{"compound": "CdBe4Te5 (1 2 0) surface", "space_group": "I-4, no. 82", "method": "r²SCAN+rVV10", "surface energy σ [J m-2]": 0.51}
{"compound": "Y2AgSiAs", "space_group": "R3m", "system": "(10-17) surface", "method": "r2SCAN", "surface energy σ [J m-2]": 1.26}
{"compound": "Lu2Sc4WN8 (1 2 1) surface", "space_group": "C2/m, no. 12", "method": "LDA", "remark": "may be polar", "surface energy σ [J m-2]": 2.16}
{"compound": "NaMg2GaTe4", "space_group": "C2/m", "system": "(201) surface", "method": "r²SCAN+rVV10", "surface energy σ [J m-2]": 0.28}
{"compound": "ErCu4Au", "space_group": "F-43m", "system": "(111) surface, another cut", "method": "r2SCAN", "surface energy σ [J m-2]": 1.57}
{"compound": "Ag3Hg2Zn2 (1 0 7) surface", "space_group": "I4/mmm, no. 139", "method": "r2SCAN", "surface energy σ [J m-2]": 0.62}
{"compound": "Cu(NO3)2 (1 0 0) surface", "space_group": "P41212, no. 92", "method": "r²SCAN+U+rVV10", "remark": "perhaps lowered by a distortion", "surface energy σ [J m-2]": 0.08}
{"compound": "Zr3P (5 1 0) surface", "space_group": "P42/n, no. 86", "method": "r2SCAN", "surface energy σ [J m-2]": 1.91}
{"compound": "LiInHfZrS6 (1 0 -1) surface", "space_group": "C2/c, no. 15", "method": "r²SCAN+rVV10", "remark": "may be polar", "surface energy σ [J m-2]": 0.68}
{"compound": "LiC32O4N2H33", "space_group": "P1", "system": "(010) surface", "method": "r²SCAN+D4", "surface energy σ [J m-2]": 0.10}
{"compound": "TaIrSi (1 1 0) surface", "space_group": "F-43m, no. 216", "method": "r2SCAN", "surface energy σ [J m-2]": 2.78}
{"compound": "ZnSnP2 (01-18) surface", "space_group": "R3m, no. 160", "method": "r²SCAN+rVV10", "remark": "may be polar", "surface energy σ [J m-2]": 0.88}
{"compound": "Ba4Sm2Cu5SbO14", "space_group": "P4/mbm", "system": "(101) surface", "method": "r2SCAN", "surface energy σ [J m-2]": 1.20}
{"compound": "BaIr2P2 (1 1 0) surface", "space_group": "C2/c, no. 15", "method": "r2SCAN", "surface energy σ [J m-2]": 0.84}
{"compound": "Dy2NiSn6 (0 4 1) surface", "space_group": "Cmmm, no. 65", "system": "NM calculation", "method": "r2SCAN", "surface energy σ [J m-2]": 0.89}
{"compound": "Sc3GeSe2 (1 0 3) surface", "space_group": "Immm, no. 71", "method": "r2SCAN", "surface energy σ [J m-2]": 0.68}
{"compound": "CoPtP (2 0 1) surface", "space_group": "Pnma, no. 62", "system": "NM calculation", "method": "r2SCAN", "surface energy σ [J m-2]": 1.49}
{"compound": "InRh3Te2S3", "space_group": "P212121", "system": "(010) surface", "method": "r²SCAN+rVV10", "surface energy σ [J m-2]": 0.98}
{"compound": "GaSbTe (0 0 1) surface", "space_group": "Pnma, no. 62", "method": "r2SCAN", "surface energy σ [J m-2]": 0.14}
{"compound": "Cu2HgSiS4", "space_group": "Pmn21", "system": "(110) surface", "method": "r2SCAN", "surface energy σ [J m-2]": 0.26}
{"compound": "orthorhombic ZnGeN2 (3 2 0) surface", "method": "r2SCAN", "remark": "may be polar", "surface energy σ [J m-2]": 1.99}
{"compound": "Ti2RuIr2GeSi", "space_group": "I212121", "system": "(102) surface", "method": "r2SCAN", "surface energy σ [J m-2]": 2.15}
{"compound": "SrTa2O6", "space_group": "P4/m", "system": "(120) surface", "method": "r2SCAN", "remark": "may be polar", "surface energy σ [J m-2]": 1.35}
{"compound": "Ti6TeS14", "space_group": "R-3", "system": "(0001) surface", "method": "r²SCAN+rVV10", "surface energy σ [J m-2]": 0.11}